First-principles data

* CdYCu (P-62m): HSEsol calculated VBM–CBM gap 0.0 eV
* (101) tetragonal silver cadmium iodide surface (I-42m), slab thickness = 5.7 Å: HSE06 calculated smallest direct gap 3.630 eV
* orthorhombic RaAg2SnS4 (I222): PBEsol directional harmonic mean hole mass ⟨1/mh*⟩⁻¹ 0.409 m0, Hill-averaged shear modulus GH 14.85 GPa, VRH Young's modulus 39.22 GPa, Poisson's ratio (Hill) 0.320, polycrystalline longitudinal sound velocity 3.148 km/s
* trigonal Hf3Ti2W3C4 (P3m1), neutral tungsten antisite on the hafnium site (site 2 of 3), 48 atoms/cell: PBEsol D(E) averaged from about 0.4 eV below to about 0.4 eV above EF 0.702 states/eV per atom
* Mg2Cd4S5Se (Cm), neutral Mg interstitial, 36-atom cell: DD-r2SCANH calculated gap between the highest occupied and lowest unoccupied levels 0.964 eV, maximum local spin moment 0.000 μB
* monoclinic Ru2Pt5AgAl7 (Cm), neutral ruthenium-site vacancy (site 1 of 2), 45 atoms/cell: r2SCAN D(E) averaged from about 0.4 eV below to about 0.4 eV above EF 0.521 states/eV per atom
* monoclinic NdO2 (neodymium dioxide) (C2/m): PBEsol volume per atom 14 A^3/atom
* NP-LaPdSn: HSE06 D(E) averaged from about 0.4 eV below to about 0.4 eV above EF 0.565 states/eV per atom
* (010) orthorhombic YRuSi surface (Pnma), slab thickness = 8.6 Å: BEEF-vdW E_vac − EF 3.9 eV
* monoclinic Ti5Pt3Ni2Ge5 (C2), neutral titanium-site vacancy (site 2 of 3), 30 atoms per supercell, pure elements as reference: HSE06 (remark: doubtful: it includes the strain energy of another functional's geometry) E_f 4.6 eV
* V2MoPd (P4/mmm), (110) surface, 6.5 Å film: HSE06 (remark: doubtful: it includes the strain energy of another functional's geometry) surface formation energy 2.3 J m-2
* tetragonal V3Ru4Ni (I4/mmm): r2SCAN+rVV10 ΔEf -0.3 eV/atom